We ran GLLB-SC on hexagonal WO3 (P6/mmm) (20 GPa) and found that its calculated direct gap Eg,dir is 2.996 eV. As measured, WO3 (P21/c) at ambient pressure has a smallest direct gap of 3.5 eV (direct optical gap, photoelectrochemical).
When SnSi7C8 (P3m1) (+0.8% biaxial strain in the (0001) plane) is calculated with RPBE, the calculated direct gap Eg,dir is 2.763 eV.
When rhombohedral ordered Na0.5Li0.5TaO3 (R32) is calculated with DFT-PBE, the calculated direct gap Eg,dir is 3.065 eV.
When monoclinic YSc2AlN4 (P2/m) is calculated with r2SCANh, the calculated direct gap Eg,dir is 1.259 eV.